## diamond cubic silicon [Fd-3m], pair made of a substitutional zinc dopant and an oxygen interstitial defect, charge -1, spin 1/2, about Cs symmetry, nucleus: Si with 1 O at 1.63 Å, 2 Si at 2.32 Å and 1 Zn at 2.48 Å, with the most spin
DD-PBE0 on HSE06 geometries results
Voronoi spin population of the atom: 0.245 electrons

## 4H-silicon carbide, chromium-for-silicon substitution, 4H polytype, charge +1, spin 1/2, on the hexagonal site of Si, about C1 symmetry, nucleus: Si with 4 C at 1.87 to 1.91 Å, 3.1 Å from the atom with the most spin, the higher in isotropic coupling's size of 2 such
DD-PBE0 on HSE06 geometries results
Voronoi spin population of the atom: 0.009 electrons

## low quartz (silicon dioxide), pair made of a germanium-for-silicon substitution and a phosphorus-for-silicon substitution, charge 0, spin 1/2, about C1 symmetry, nucleus: Si with 4 O at 1.60 to 1.62 Å, 3.15 Å from the atom with the most spin
PBEsol on HSE06 geometries results
remark: this charge is never the stable one
Voronoi spin population of the atom: 0.006 electrons

## baddeleyite-type hafnia, hydrogen interstitial defect, charge 0, spin 1/2, about C1 symmetry, nucleus: Hf with 7 O at 2.04 to 2.25 Å, 4.29 Å from the atom with the most spin
PBEsol on HSE06 geometries results
remark: this charge is never the stable one
Voronoi spin population of the atom: 0.008 electrons